Compound, Functional, Remark, Bond dissociation energy at 0 K [eV]
homolytic cleavage of the I–F bond in gaseous IF, B2GP-PLYP-D3(BJ)//ωB97X-D3(BJ), not checked against measurements, 2.59
gas-phase dissociation SbEt3 → SbEt2 + C2H5, ωB97M-V//ωB97X-D3(BJ), not checked against measurements, 2.37
O atom loss from gaseous TaOBr to form TaBr, r²SCAN-D4//ωB97X-D3(BJ), not checked against measurements; a ground state's spin is unsure, 8.43
gas-phase dissociation InH(NEtMe) → In(NEtMe) + H, ωB97M-V//ωB97X-D3(BJ), not checked against measurements, 1.10